Calculated properties

α-cristobalite SiO2(101) with 4.9 single silanols per nm², band of the O-H stretch of weakly hydrogen-bonded OH bonded to Si (2 modes per cell) at the reacting site before the step O-HfCl3* + H2O2 → O-HfCl2(OOH)* + HCl (earlier: HfCl4 binds at O-H and loses Cl as HCl), 1.6 nm² cell; rev-vdW-DF2 (remark: such values missed their lab check in r2SCAN+rVV10); intensity-weighted centroid of the harmonic frequencies 3644 cm^-1
otherwise H-terminated Ge(110), band of the antisymmetric stretch of H bonded to B and Ge (one mode per cell) at the reacting site after the step B2H6(g) → BH3* + BH3(g) (at two bonded surface atoms (bare Ge and bare Ge)), cell covering 1.4 square nanometres; rev-vdW-DF2 (remark: the product may have lower forms); wave number (harmonic) 1188 cm^-1
NH2/NH-terminated β-Si3N4(0001) (6.0 NH2 nm⁻², 6.0 NH nm⁻²), band of the bend of NH bonded to Hf and Si (one mode per cell) at the reacting site after the step N-H* + N-Hf(NH2)3* → (N)2Hf(NH2)2* + NH3 (earlier: HfCl4 binds at N-H and loses Cl as HCl, then NH3 replaces the grafted group's Cl with NH2, releasing HCl (three times)), cell covering 1.5 square nanometres; r²SCAN+rVV10 (remark: such values missed their lab check in r2SCAN+rVV10; the product may have lower forms); wave number (harmonic) 1039 cm^-1
amorphous InGaZnO4 surface carrying 6.9 × 10¹⁴ OH/cm², band of the Zr-Cl stretch of Cl bonded to Zr (one mode per cell) at the reacting site after the step O-ZrCl3* + H2O → O-ZrCl2(OH)* + HCl (earlier: ZrCl4 binds at O-H and loses Cl as HCl), cell covering 1.2 square nanometres; r²SCAN+rVV10 (remark: such values missed their lab check in r2SCAN+rVV10; one small patch, and a learned potential made the glass; other bonds also changed, which the equation doesn't show; the product may have lower forms); wave number (harmonic) 399 cm^-1; harmonic band position after H → D exchange 397 cm^-1
(NH2 + H)/GaN(10-10) at full coverage (one NH2 atop each surface Ga, one H atop each surface N), band of the bend of NH bonded to three Ga (the higher in wavenumber of 2 such; one mode per cell) at the reacting site before the step N-H* + SiMe3(NMe2) → N-SiMe3* + HNMe2, cell covering 1.0 square nanometres; rev-vdW-DF2; wave number (harmonic) 1025 cm^-1
hydroxylated α-Al2O3(0001) with a bridging OH density of 15.3 nm⁻², band of the Al-O stretch of OH bonded to two Al (mixed with the bend of OH bonded to two Al; one mode per cell) at the reacting site after the step O-H* + SiPh(OMe)3 → O-SiPh(OMe)2* + MeOH, cell covering 1.4 square nanometres; rev-vdW-DF2 (remark: such values missed their lab check in r2SCAN+rVV10; the product may have lower forms; less sure, as it couples to atoms that were held); wave number (harmonic) 691 cm^-1
adsorbate-free (-111) face of monoclinic-phase HfO2, gain peak (mostly the rock of CH3 bonded to N; the lower in wavenumber of 2 such) in the infrared difference spectrum (after less before, reacting groups only, field normal to the surface, 20 cm-1 line width) of the step SiMe2(NMe2)2 → SiMe2(NMe2)* + NMe2*, cell covering 1.3 square nanometres; r²SCAN+rVV10 (remark: such values missed their lab check in r2SCAN+rVV10; the product may have lower forms); wave number (harmonic) 1140 cm^-1
bare Mo(110), band of the Mo-O stretch of O bonded to C and three Mo (the higher in wavenumber of 2 such; one mode per cell) at the reacting site before the step OMe* + H* → MeOH (earlier: MeOH dissociates at a bond to H), 1.1 nm² cell; DFT-PBEsol (remark: such values missed their lab check in r2SCAN+rVV10); wave number (harmonic) 392 cm^-1